Simulation summary

Ca2RuGe2 in C2/m
functional: r2SCAN
electric field gradient Vzz at Ru: -3.17 ×10²¹ V/m²
asymmetry parameter of the electric field gradient at Ru: 0.40
size of the Ru NMR quadrupolar coupling CQ: 35.3 MHz
highest ν_NQR(Ru): 10.3 MHz

Ni9Cu2Zn in P4/mmm
functional: r2SCAN
electric field gradient Vzz at Cu: -0.10 ×10²¹ V/m²
asymmetry parameter of the electric field gradient at Cu: 0.00
size of the Cu NMR quadrupolar coupling CQ: 0.532 MHz
highest ν_NQR(Cu): 0.266 MHz
electric field gradient Vzz at Zn: -0.12 ×10²¹ V/m²
asymmetry parameter of the electric field gradient at Zn: 0.00

Y3Mg3CuGaAl in P-6
functional: r2SCAN
electric field gradient Vzz at Y: -5.00 ×10²¹ V/m²
asymmetry parameter of the electric field gradient at Y: 0.87
electric field gradient Vzz at Mg: 0.07 ×10²¹ V/m²
asymmetry parameter of the electric field gradient at Mg: 0.41
size of the Mg NMR quadrupolar coupling CQ: 0.358 MHz
highest ν_NQR(Mg): 0.104 MHz

La3Zn4In2 in C2/m
functional: r2SCAN
electric field gradient Vzz at In: 8.65 ×10²¹ V/m²
asymmetry parameter of the electric field gradient at In: 0.03
size of the In NMR quadrupolar coupling CQ: 161 MHz
highest ν_NQR(In): 26.9 MHz